Compound  Space group  Method  Shortest Y–X distance (X in the first shell) [angstrom]  Maximum distance from Y to its first-shell neighbors [angstrom]
La7YO12  Pm  r²SCAN  2.316  2.693
Y6Ag4AlGa  C2/m  r²SCAN  3.052  3.690